When SnO2 [I41/amd] (on the lattice of TiO2) is calculated with DFT-PBE, the lowest optical phonon at the zone centre (negative if imaginary) is 93.92 cm⁻¹. We ran PET-OMat-S (machine-learned potential) on orthorhombic CoB (cobalt monoboride) [Cmcm] (-1.2% [100] uniaxial strain) and found that its lowest optical phonon at the zone centre (negative if imaginary) is 189.3 cm⁻¹. We ran DFT-PBEsol on monoclinic Nb6As5P [C2] and found that its lowest optical phonon at the zone centre (negative if imaginary) is 117.9 cm⁻¹. We ran DFT (LDA) on trigonal ordered MgS0.5Te0.5 [P3m1] and found that its lowest optical phonon at the zone centre (negative if imaginary) is 60.30 cm⁻¹ and its mean electronic relative permittivity is 5.080. When Si2CGe [P-4m2] (+2% biaxial strain in the (001) plane) is calculated with DFT-PBE, the lowest optical phonon at the zone centre (negative if imaginary) is 149.6 cm⁻¹. When cubic NiReAs [F-43m] (in the ReNiSb lattice) is calculated with MACE-MPA-0 (machine-learned potential), the lowest optical phonon at the zone centre (negative if imaginary) is -83.81 cm⁻¹. When hexagonal HfKPBr2 [P-6m2] is calculated with DFT-PBEsol, the lowest optical phonon at the zone centre (negative if imaginary) is 54.90 cm⁻¹. We ran MACE-MPA-0+D3(BJ) (machine-learned potential) on rhombohedral AlInO3 [R-3] and found that its lowest optical phonon at the zone centre (negative if imaginary) is 140.0 cm⁻¹. We ran DFT (LDA) on IrAl2 [I4/mmm] and found that its lowest optical phonon at the zone centre (negative if imaginary) is 207.2 cm⁻¹. When rhombohedral B2NP [R3m] is calculated with DFT-PBEsol, the lowest optical phonon at the zone centre (negative if imaginary) is 289.5 cm⁻¹. We ran DFT-PBE on CuAu-ordered In0.5Ga0.5Sb (shear strain of +5.4% between the [110] and [001] directions) and found that its lowest optical phonon at the zone centre (negative if imaginary) is 42.47 cm⁻¹. When rhombohedral AlSc2N3 [R3] is calculated with SevenNet-l3i5 (machine-learned potential), the lowest optical phonon at the zone centre (negative if imaginary) is 146.2 cm⁻¹. When cubic Cs2TeCl6 (cesium hexachlorotellurate(IV)) [Fm-3m] (in the Rb2TeCl6 lattice) is calculated with DFT (LDA), the lowest optical phonon at the zone centre (negative if imaginary) is 62.02 cm⁻¹. We ran DFT-PBEsol on LiLaHfTiO6 [F-43m] and found that its lowest optical phonon at the zone centre (negative if imaginary) is -226.7 cm⁻¹, its mean electronic relative permittivity is 5.574, its long-wavelength refractive index (mean over directions) is 2.361 and its birefringence (extraordinary less ordinary index) is 0.000. We ran SevenNet-l3i5 (machine-learned potential) on rhombohedral ordered W0.5Mo0.5 [R-3m] (6 GPa) (remark: doubtful: it relaxed to a cell whose proportions differ from the given one's by over 8%) and found that its lowest optical phonon at the zone centre (negative if imaginary) is 56.49 cm⁻¹. When tetragonal ZnRhY2 [P4/mmm] is calculated with MACE-MPA-0 (machine-learned potential), the lowest optical phonon at the zone centre (negative if imaginary) is 80.72 cm⁻¹. We ran PET-OMat-S (machine-learned potential) on orthorhombic Pd5Pt5Ba2 [Cmmm] and found that its lowest optical phonon at the zone centre (negative if imaginary) is 58.65 cm⁻¹. When trigonal Sn2CuAu [P-3m1] is calculated with DFT-PBEsol, the lowest optical phonon at the zone centre (negative if imaginary) is 83.85 cm⁻¹. We ran DFT-PBEsol on rhombohedral ordered AlP0.5As0.5 [R3m] and found that its lowest optical phonon at the zone centre (negative if imaginary) is 85.49 cm⁻¹. When rhombohedral Hg3CdMg2O6 [R3] is calculated with MACE-MPA-0 (machine-learned potential), the lowest optical phonon at the zone centre (negative if imaginary) is 34.95 cm⁻¹. When orthorhombic Hg2CdS3 [Imm2] is calculated with MACE-MPA-0 (machine-learned potential), the lowest optical phonon at the zone centre (negative if imaginary) is 27.21 cm⁻¹. We ran rev-vdW-DF2 on tetragonal LiInO2 (lithium indate) [P4/mmm] and found that its lowest optical phonon at the zone centre (negative if imaginary) is -400.7 cm⁻¹. When hexagonal MoP (molybdenum monophosphide) [P-6m2] (-1% biaxial strain parallel to (10-10)) is calculated with DFT-PBE, the lowest optical phonon at the zone centre (negative if imaginary) is 401.7 cm⁻¹. When cubic ordered LiTa0.5Nb0.5O3 [Fm-3m] is calculated with SevenNet-l3i5 (machine-learned potential), the lowest optical phonon at the zone centre (negative if imaginary) is -231.2 cm⁻¹.